Ga2AsPS6Se2 (P1)
functional: GGA-PBEsol
electron effective mass m*: 0.72 m_0

BaCuAs (P-6m2)
functional: GGA-PBEsol
V/N: 24 A^3/atom

Y6Pt3Al2Ga (C2)
functional: PET-OMat-S (machine-learned potential)
Hill-averaged shear modulus G_H: 21.21 GPa
Hill Young's modulus E_H: 58.23 GPa
ω_max(Γ) of the simulation cell: 283.2 cm-1
Poisson's ratio from the Hill-averaged bulk and shear moduli: 0.372
longitudinal sound velocity v_l (polycrystalline): 3.765 km s⁻¹
transverse elastic wave velocity in the polycrystal: 1.698 km s⁻¹

Hg3STe2 (P6_3mc)
functional: r²SCAN
lowest optical phonon frequency at Γ (imaginary shown as negative): 12.28 cm-1

Cd3ZnS3Se (R3m)
functional: DFT-LDA
compression modulus: 67 GPa

Ba2NCl (R-3m)
functional: PET-OMat-S+D3(BJ) (machine-learned potential)
ΔE_f: -1.5 eV atom⁻¹

Pt7Ni2 (P-31m), at 2.5 GPa
functional: r2SCAN+rVV10
total magnetic moment per atom: 0.4 μ_B/atom

TaVIn (Imma)
functional: HSE
average DOS within approximately ±0.2 eV of the Fermi level: 0.560 states/eV per atom

Na2HfAs2 (P-3m1), on the lattice of Na2ThAs2
functional: M06-SX
calculated E_g^dir: 1.372 eV

MgNbPd6 (P4/mmm)
functional: r²SCAN
bulk resistivity at room temperature: 16 μΩ·cm

Zr2ZnN (P6_3/mmc)
functional: GGA-PBEsol
V/N: 16 A^3/atom

Ti3TaIn2 (P4/mmm), at 7.5 GPa
functional: GGA-PBEsol
V/N: 17 A^3/atom